Computed values

Within r²SCAN+rVV10//rev-vdW-DF2, the reaction MoH2Cp2(g) + 2/3 H2(g) → Mo(s) + 10/3 CH3CCH(g) (remark: this method missed its lab check, putting depositions too far uphill) is found to have an electronic energy change of the reaction, ΔE of 4.52 eV, a Gibbs free energy change at 200 °C for gaseous reactants and products each at 1 bar of 2.71 eV, a Gibbs free energy change at 300 °C for gaseous reactants and products each at 1 bar of 2.32 eV and a Gibbs free energy change at 400 °C for gaseous reactants and products each at 1 bar of 1.94 eV.

Within PBEsol on HSE06 geometries, the Sc-H pair (Sc_Al–H_i) in wurtzite AlN (charge 0, spin 1/2, about Cs symmetry, nucleus: Al with 4 N at 1.87 to 1.89 Å, 3.98 Å from the atom with the most spin) (remark: this charge is never the stable one; the isotropic part lacks core polarization) is found to have a ²⁷Al Fermi contact coupling A_iso of 28.0 MHz and a ²⁷Al anisotropic hyperfine constant b (A∥ = a + 2b) of 2.64 MHz.

Cl replacing O (Cl_O) in cubic Y2O3 (charge -1, spin 1, about C1 symmetry, nucleus: Y with 5 O at 2.17 to 2.38 Å and 1 Cl at 2.64 Å, 3.96 Å from the atom with the most spin) was studied in r²SCAN on HSE06 geometries, where its local spin population from Voronoi analysis equals 0.246 electrons.

Within PBEsol on HSE06 geometries, the C-vacancy pair (C_O–V_O) in orthorhombic HfO2 [Pca21, orthorhombic] (charge +3, spin 1/2, on the O site with 3 Hf at a mean 2.10 Å and the O site with 4 Hf at a mean 2.18 Å, about C1 symmetry, nucleus: O with 3 Hf at 2.03 to 2.14 Å, 2.66 Å from the atom with the most spin) (remark: the electron may be partly the host's own) is found to have a ¹⁷O Fermi contact term of -12.8 MHz, a ¹⁷O anisotropic hfi parameter (A∥ − a)/2 of -5.56 MHz, a ¹⁷O CQ of 1.71 MHz and a local spin population from Voronoi analysis of 0.042 electrons.

An In atom (bonded to 5 O; 3.74 Å from the defect) at an O vacancy with one H 2.3 Å away (charge +1; as H on metal; the missing O was bonded to 1 In, 1 Ga and 1 Zn; the metals nearest to the vacant site are In at 2.1 Å, Zn at 2.4 Å, Ga at 3.3 Å, In at 3.5 Å and Zn at 3.7 Å) in a-InGaZnO4 (low density, 5.24 g/cc) was studied in LAK on r²SCAN geometries (remark: such values missed their lab check, which had only other elements; a learned potential made the glass; includes a lasting rearrangement of the glass), where its ¹¹⁵In C_Q equals 250 MHz.

The C-vacancy pair (C_O–V_O) in α-quartz SiO2 (N↑ − N↓ equivalent to 1 μB at q = +1 and 2 μB at q = 0) was studied in DFT-r2SCAN (remark: the spin is unsure), where its mass-weighted structural difference ΔQ = (Σ mi ΔR_i²)^½ between charge states +1 and 0 equals 3.68 amu^½ Å and its maximum atomic displacement between charge states +1 and 0 equals 0.60 Å.

the reaction WO2Cl2* + AlH2* → AlH2Cl* + WO2Cl* on W(110) was studied in harmonic transition-state theory on r²SCAN+rVV10//rev-vdW-DF2 (remark: the same calculation in rev-vdW-DF2 missed its lab check on barriers; a pose with a barely broken bond is lower; an earlier saddle may be higher), where its log10 of the forward rate coefficient in s⁻¹ per surface site at 200 °C, for unit coverages of the reactants equals 10.3, its log10 of the forward rate coefficient in s⁻¹ per surface site at 300 °C, for unit coverages of the reactants equals 10.6 and its log10 of the forward rate coefficient in s⁻¹ per surface site at 400 °C, for unit coverages of the reactants equals 10.8.

Within PBE0-D3(BJ)/SMD//B3LYP-D4, the aqueous reaction of water with the InAs model cluster In(OH)2(H2O)-AsH2 that breaks the In–As bond (hydrolysis, 1 extra explicit water, pure water) (remark: this method missed its lab check; the change with temperature is unreliable; the metal has fewer neighbors than in many solids, so may react far more easily than its film; the metal may hold too few waters; ωB97M-V's barriers on metals are below measured ones) is found to have a log10 of the pseudo-first-order Eyring rate constant per bond in s⁻¹ at 80 °C in pure water of -1.3 and a log10 of the pseudo-first-order Eyring rate constant per bond in s⁻¹ at 160 °C in pure water of -0.1.